Calculated properties

formula  case  theory  nearest-neighbor Al–N distance [Å]  spring constant for stretching between aluminum and the closest nitrogen atom [eV/Å²]  aluminum–nitrogen separation for the 2nd through 4th closest neighboring nitrogen atoms [Å]  Al–N stretching force constant for the 2nd to 4th nearest N atoms [eV/Å²]
c-BN  aluminum interstitial (Al(i)), q = +3  GGA-PBEsol  1.74  24.3  1.75  21.6